Computed values

Formula; System; Functional; Remark; Result
substrate-free HfO2 film with a thickness of 6 cation layers, cut parallel to the (001) plane of the polar Pca21 crystal; polar axis c, 1×2 cell, with 2 × (OH⁻ added on the positive face and H⁺ added on the negative face), doped with 1 Al for Hf and 1 F for O per 52 Å² cell, dopants in the middle layers; r2SCAN+rVV10; not checked against measurements; "mean effective coordination number of Al 5.9; mean bond length of Al 1.929 Å; mean Bader charge of Al 2.53 e; mean number of cations bound to F 3; mean bond length of F 2.250 Å; mean Bader charge of F -0.85 e"
bare Ru(0001) versus amorphous SiO2 with 4.1 OH per nm²; "initial uptake of tricarbonyl(trimethylenemethane)ruthenium after the inhibitor acetylacetone (enol) (100 Pa; a layer with a one-molecule gap in each cell wherever it stays), precursor at 10 Pa"; transition-state theory on rev-vdW-DF2//r2SCAN+rVV10 (no better than guessing on published processes); "this method missed its lab check on sticking probabilities; first steps on ideal surfaces, not a film's selectivity; one patch of a glass that a learned potential made; the reference surface relaxed to a lower form; the slab has a lower form; this approach missed its lab check on selectivity; uptake on Ru(0001) is rough"; log10 of the uptake rate on Ru(0001) over that on SiO2 (150 °C) 7.5
pristine (111) facet of Cu; ordered monolayer of the sulfonic acid C12H26O3S (R-SO3H → RSO3* + ½ H2, R = dodecyl), coverage 4.55 molecules nm⁻², 1 per surface cell; r2SCAN+rVV10 on rev-vdW-DF2 geometries; not checked against measurements; "reaction energy per molecule (from the uncoated surface and the gas, negative if favourable) -2.23 eV; work function of the uncoated surface 4.96 eV"
bare Si(100), with buckled dimers (p(2×2)); "Cl atom (bonded to Si of the surface; one of 2 alike) of reacted MoOCl4 (split into Cl2MoO (on Si) and 2 × Cl (on Si)), coverage 0.85 per nm²"; r2SCAN ΔSCF on r2SCAN+rVV10 geometries; "not checked against measurements; other products may be lower"; "core-level Cl 2p3/2 binding-energy shift (relative to Cl bonded to Mo in gaseous MoOCl4) -1.77 eV; initial-state part of the Cl 2p3/2 shift (relative to Cl bonded to Mo in gaseous MoOCl4) -0.50 eV; final-state (screening) part of the Cl 2p3/2 shift (relative to Cl bonded to Mo in gaseous MoOCl4) -1.27 eV"
gaseous [BH2(vinyl)]2; -; PBE0-D3(BJ); -; "shortest B-H distance (centre to ligand) 1.195 Å; longest B-H distance (centre to ligand) 1.321 Å; B-C distance (centre to ligand) 1.554 Å; intrinsic atomic orbital charge on the central B -0.12 e; Bader charge on the central B 1.87 e; distance between the two central atoms 1.773 Å"
clean (0001) surface of ruthenium; "reaction Ru(chd)(CO)3 → Ru(chd)(CO)2* + CO* (Ru(chd)(CO)3 = tricarbonyl(1,3-cyclohexadiene)ruthenium) at a full inhibitor layer of butanal (bound by butanal → C4H7O* + ½ H2; 3.8 per nm²), supercell area of 1.57 nm²"; r2SCAN+rVV10; "not checked against measurements; a product has no bond to the surface, and might desorb"; reaction energy (from the separated reactants to the adsorbed products) -1.04 eV
O interstitial in amorphous In-Ga-Zn-O (In:Ga:Zn = 2:1:2); site forming a peroxide in charge state 0, one O bonded to Zn (2.00 Å) and In (2.14 Å), the other to Zn (1.93 Å) and In (2.27 Å); DD-PBE0; "a learned potential made the glass; not checked against measurements, and a related check on crystals missed; a single hole may be bound too weakly; one site in one model"; "transition level below conduction band (0/-1) 0.28 eV; transition level below conduction band (-1/-2) 1.15 eV; transition level above valence band (0/-1) 2.87 eV; transition level above valence band (-1/-2) 2.00 eV"
bare RuAl(110); "P atom (in HP; bonded to H, and to 2 Ru of the surface) of reacted PH3 (split into HP (on Ru) and 2 × H (on Ru)), coverage 1.00 per nm²"; r2SCAN on r2SCAN+rVV10 geometries; other products may be lower; "Bader charge of P (ground state) 0.17 e; Bader charge of P (with the core hole, counting its charge) -0.46 e; adsorbate's gain of Bader electrons with the core hole (which overstates the charge transfer) 1.18"